Computed values

According to rev-vdW-DF2, the reaction Hf(CH3NCH2)(N(CH3)2)3* → Hf(N(CH3)2)3* + CH3NCH2* on Hf/N-terminated HfN(100) (remark: this method missed its lab check; the program warned about an electronic state; no saddle, as the path falls straight to the products) has an energy of the proposed path's top above the adsorbed reactant of 1.29 eV.

According to r2SCAN+rVV10//rev-vdW-DF2, CH2N adsorbed on the Al/Sc termination of Al3Sc(111) (remark: the same calculation in rev-vdW-DF2 missed its lab check) has a formation energy (against CH4(g), NH3(g) and H2(g)) of 1.03 eV.

According to HSE06+rVV10 on r2SCAN+rVV10 geometries, one aluminum atom on free-standing monolayer 1H-MoSe2 with one molybdenum vacancy (remark: the same calculation in r2SCAN+rVV10 missed its lab check) has a binding energy (at its deepest site, against the free atom, positive if bound) of 7.64 eV and an energy relative to an adatom on the pristine sheet (at its deepest site) of -6.15 eV.

At the HSE06 level, ZrO2 (polar orthorhombic, Pca2_1) co-doped with Al on 6.25% and Ge on 3.12% of cation sites, with charge-compensating vacancies on 1.56% of the O sublattice (cell and ions relaxed to zero stress, single Zr29Al2GeO63 SQS cell, single-domain state, 1 along the long axis, 3 along P measured from the fluorite phase) (remark: not checked against measurements; the polar phase is strongly distorted) shows a piezoelectric constant e33 of -1.22 C/m², a piezoelectric constant e31 of -1.48 C/m², a piezoelectric constant e32 of -1.70 C/m², a piezoelectric constant e15 of -0.22 C/m² and a piezoelectric constant e24 of 0.94 C/m².